## NbMoN (P4/nmm)
HSE06 results
volume: 12.2 Å³/atom

## InAl3As3Bi (P3m1, no. 156)
HSE06 results
calculated band gap: 0.42 eV

## zinc blende scandium nitride (F-43m, no. 216)
AM05 results
highest zone-centre vibration of the computed cell: 608.6 cm⁻¹

## Ca4OS3 (Pmn21, no. 31)
HSE06 results
remark: without LO-TO splitting
highest zone-center phonon: 378 cm-1

## TiNi2 (Fd-3m, no. 227), +1.6% uniaxial strain along [001]
SCAN+rVV10 results
volume: 12.1 Å³/atom

## wurtzite cadmium sulfide (P63mc, no. 186), -2% uniaxial strain along [0001]
MACE-MPA-0 (machine-learned potential) results
energy relative to the unstrained cell: 2.120 meV/atom
uniaxial stress, positive in tension: -1.249 GPa

## V2SSeTe2 (R3m, no. 160)
HSE06 results
density of states within about 0.2 eV of the Fermi level: 0.194 states/eV per atom
spin polarisation near the Fermi level: 19.28 %
largest spin moment on one atom: 1.531 μB

## In3Al2As4Sb (R3m, no. 160), on the lattice of Ga3Al2As4Sb
PBEsol results
density of states within about 0.2 eV of the Fermi level: 0.068 states/eV per atom